Crystal & Case & Theory & Remark & Energy relative to AbbA BccB stacking at -2 V/nm [meV per unit cell] & Energy relative to AbbA BccB stacking at -1 V/nm [meV per unit cell] & Energy relative to AbbA BccB stacking at -0.4 V/nm [meV per unit cell] & Energy relative to AbbA BccB stacking at 0 V/nm [meV per unit cell] & Energy relative to AbbA BccB stacking at 0.4 V/nm [meV per unit cell] & Energy relative to AbbA BccB stacking at 1 V/nm [meV per unit cell] \\
\hline
a parallel bilayer of GaSe midway between AbbA BccB and AbbA CaaC stacking & sites lettered from the bottom, anions in capitals, in an applied vertical field D/ε0, positive upward, atoms held fixed & r2SCAN+rVV10 & not checked against measurements & 13.96 & 13.86 & 13.80 & 13.75 & 13.71 & 13.63 \\